{"compound": "Y2Al5BN8", "space_group": "P3m1", "method": "vdW-DF-C09", "mean electron mass [electron masses]": 0.34}
{"compound": "K6 Te4 Zn1", "space_group": "P6_3mc, No. 186", "method": "LDA", "mean electron mass [electron masses]": 0.24}
{"compound": "S5 Te3 W4", "space_group": "Pm, No. 6", "system": "at 4 GPa", "method": "PBE+D3(BJ)", "mean electron mass [electron masses]": 0.43}
{"compound": "Ag2 Ge1 Pb1 Te4", "space_group": "Ama2, No. 40", "system": "-2.4% biaxial strain in the (001) plane, other dimensions held", "method": "optB88-vdW", "mean electron mass [electron masses]": 0.50}
{"compound": "beta-disodium disulfide", "space_group": "P6_3/mmc, No. 194", "system": "+3% biaxial strain in the (11-20) plane", "method": "SCAN", "mean electron mass [electron masses]": 0.50}
{"compound": "Li1 Na3 Nb4 O12", "space_group": "C2, No. 5", "method": "GGA-PBEsol", "mean electron mass [electron masses]": 3.36}
{"compound": "In1 S6 Sb3", "space_group": "R3m, No. 160", "method": "vdW-DF-C09", "mean electron mass [electron masses]": 0.22}
{"compound": "Mg4 Pb1 Se1 Te4", "space_group": "R3m, No. 160", "method": "r²SCAN", "mean electron mass [electron masses]": 0.74}
{"compound": "Br3 Cl3 Co1 Cr1", "space_group": "R3, No. 146", "method": "rev-vdW-DF2", "mean electron mass [electron masses]": 3.50}
{"compound": "O3 Sn1 Ti1", "space_group": "Imma, No. 74", "method": "r²SCAN", "remark": "doubtful", "mean electron mass [electron masses]": 0.79}
{"compound": "Ga4PAs3", "space_group": "Amm2", "system": "+1.2% uniaxial strain along [100]", "method": "GGA-PBE", "mean electron mass [electron masses]": 0.03, "expt.": "GaP0.25As0.75 (alloy, F-43m): electron mass 0.15 m_e (5.7e+18 carriers per cm³, 300 K, n-type, reflectivity and Faraday rotation)"}
{"compound": "AlNbO4 (aluminum orthoniobate)", "space_group": "P-4m2, No. 115", "method": "GGA-PBE", "remark": "doubtful", "mean electron mass [electron masses]": 0.72}
{"compound": "Al1 B3 N4", "space_group": "Imm2, No. 44", "system": "at 1.5 GPa", "method": "PBE+D3(BJ)", "mean electron mass [electron masses]": 0.57}
{"compound": "wurtzite aluminium antimonide", "space_group": "P6_3mc, No. 186", "system": "+2.25% biaxial strain in the (0001) plane", "method": "MS2", "mean electron mass [electron masses]": 0.16, "expt.": "unstrained AlSb (F-43m): electron mass 0.39 m_e (300 K)"}
{"compound": "Mo2 S3 Se5 W2", "space_group": "P3m1, No. 156", "system": "-3% biaxial strain in the (0001) plane, other dimensions held", "method": "LDA", "mean electron mass [electron masses]": 0.44}
{"compound": "Na2BiSbO6", "space_group": "R3", "system": "-0.5% biaxial strain in the (0001) plane", "method": "r²SCAN", "mean electron mass [electron masses]": 0.46}
{"compound": "Hf2ZrTiO8", "space_group": "Pmm2", "system": "at 4.5 GPa", "method": "SCAN", "remark": "doubtful", "mean electron mass [electron masses]": 2.86}
{"compound": "La1 Na1 O6 Zr2", "space_group": "Amm2, No. 38", "method": "GGA-PBEsol", "remark": "doubtful", "mean electron mass [electron masses]": 0.78}
{"compound": "YGa2N3", "space_group": "Cmcm", "method": "GGA-PBE", "mean electron mass [electron masses]": 0.15}
{"compound": "Ga1 K3 P2", "space_group": "C2/c, No. 15", "method": "PBE+D3(BJ)", "mean electron mass [electron masses]": 0.33}
{"compound": "Al3 Ga2 In3 P8", "space_group": "Cm, No. 8", "system": "-0.75% biaxial strain in the (001) plane", "method": "GGA-PBEsol", "remark": "doubtful", "mean electron mass [electron masses]": 0.37}
{"compound": "PbSe (lead monoselenide)", "system": "2D slab, -1.2% biaxial strain in its plane", "method": "GGA-PBE", "mean electron mass [electron masses]": 0.12}
{"compound": "BaAl2ZrO6", "space_group": "P21/m", "system": "on the lattice of BaAl2TiO6", "method": "GGA-PBEsol", "mean electron mass [electron masses]": 0.63}
{"compound": "Bi2 Ge1 Se1 Te3", "system": "2D slab", "method": "SCAN", "mean electron mass [electron masses]": 0.11}
{"compound": "Ge9 Si1", "space_group": "Imm2, No. 44", "method": "r²SCAN", "remark": "doubtful", "mean electron mass [electron masses]": 0.13}
{"compound": "Ga1 In1 S1 Se1", "space_group": "P3m1, No. 156", "system": "+1.5% biaxial strain in the (0001) plane", "method": "LDA", "remark": "doubtful: the gap is so narrow that the bands may be inverted", "mean electron mass [electron masses]": 0.07}
{"compound": "Al4 Mg3 N8 Zn3", "space_group": "C2, No. 5", "system": "+3% uniaxial strain along [010]", "method": "r²SCAN", "mean electron mass [electron masses]": 0.24}
{"compound": "As2 Ge2 Te5", "space_group": "P-3m1, No. 164", "method": "rVV10", "remark": "doubtful: the k-points may have missed a band edge, or a crossing of bands", "mean electron mass [electron masses]": 0.08}
{"compound": "Sr5As3H", "space_group": "P63/mcm", "method": "LDA", "remark": "doubtful", "mean electron mass [electron masses]": 0.32}
{"compound": "In1 O3 Sc1", "space_group": "P6_3/mmc, No. 194", "system": "on the lattice of InGaO3", "method": "LDA", "mean electron mass [electron masses]": 0.33}
{"compound": "AlP (aluminum monophosphide)", "space_group": "R-3m, No. 166", "method": "GGA-PBE", "mean electron mass [electron masses]": 0.23}
{"compound": "Au2 Ge1 S3", "space_group": "Cc, No. 9", "method": "optB88-vdW", "mean electron mass [electron masses]": 0.21}